DFT results

Task: estimate the r2SCAN+rVV10 result for initially bare 4H-SiC(11-20), after adsorbing 14.9 HF per nm² (1.07 nm² cell) (remark: a rebuilt layer, which a real surface needn't reach; from a provisional projection).
Answer: mean F-Si ICOHP (added F bonded to 1 Si) -8.67 eV and mean F-Si bond order ICOBI (added F bonded to 1 Si) 0.66